First-principles data

formula; symmetry; system; theory; remark; result
La substituting for Mo in free-standing monolayer 2H-MoTe2; -; -; rev-vdW-DF2; not checked against measurements; formation energy when neutral (from double-hcp La and bcc Mo) 0.18 eV
Bi-substituted BaZrO3 perovskite (2 Bi replacing Ba, 1 Ba vacancy, 8-f.u. cell); -; minimum-energy configuration among those sampled, fully optimized, P4mm symmetry, a ≤ b ≤ c in pseudocubic notation; PBEsol; not checked against measurements; "cell parameter a 4.161 angstrom; b-axis length 4.161 angstrom; unit-cell edge length c 4.181 angstrom; cell volume divided by the number of formula units 72.41 Å3; average bond angle at anions shared by neighboring octahedra 166.4 deg"
amorphous In-Ga-Zn oxide (In:Ga:Zn = 2:1:3); -; "H atom (neighbours Zn at 1.65 Å (which has 3 O), Zn at 1.67 Å (3 O); nearest O at 2.69 and 2.85 Å) at an O vacancy holding two H (charge +2; as one H on metal and a hydroxyl; the missing O was bonded to 1 Ga and 3 Zn; nearest metals Zn at 1.9 Å, Zn at 2.0 Å, Zn at 2.3 Å, Ga at 3.1 Å and Zn at 3.4 Å)"; r2SCAN; "such values missed their lab check, which had only other elements; a learned potential made the glass"; "quadrupolar coupling C_Q(²H) 0.057 MHz; quadrupolar asymmetry 0.62"
CuAu-I ordered InGaAs2; P-4m2; Sn on In's site next to Zn on Ga's site, an ordered alloy, in its lowest form at each charge; r2SCAN; not checked against measurements; "relaxation volume of the defect with charge 0 0.0 Å3; formation energy sensitivity to equibiaxial tensile strain in the (001) plane for the defect with charge 0, ∂E_form/∂ε -14 meV/%; formation-energy slope versus tensile strain under uniaxial stress along [100] of the tetragonal cell, q = 0 -7 meV/%"